Computed values

formula  symmetry  system  functional  remark  result
L12 Pd$_3$Y  -  neutral Vac$_\text{Pd}$ center, 32-atom cell, Pd-rich  r²SCAN  -  ΔE$_f$ 1.63 eV
Ti3Mo13  Amm2  -  r²SCAN  -  a 6.296 Å; cell length b 8.892 Å; unit-cell edge length c 8.918 Å
Pd$_2$YZn$_4$  P4$_2$/mnm  -  optB88-vdW  doubtful: it includes the strain energy of another functional's geometry  heat of formation -0.53 eV/atom
Ga$_2$Mg$_2$Pt$_3$  R$\bar{3}$m  -  PBEsol  -  electronic density of states near the Fermi level (within about 0.4 eV) 0.239 states/eV per atom
AuBaLuTe$_3$  Cmcm  -  SevenNet-l3i5 (machine-learned potential)  -  Debye characteristic temperature from elastic data 124.7 K
AtFrMnO$_6$  P312  -  BEEF-vdW  not the ground state  highest spin moment of any atom 2.570 μ_B
Ru2BiPb3  C2/m  -  PBEsol  doubtful: the cell and its end members may not have kept one structure  mixing energy relative to RuBi$_2$ and RuPb$_2$ in the Pnnm structure 43.54 meV per atom
B$_6$CaW$_2$  Immm  Al$_\text{B}$ center (8-fold site), 1 in 18  PBEsol  -  electronic density of states near the Fermi level (within about 0.4 eV) 0.295 states/eV per atom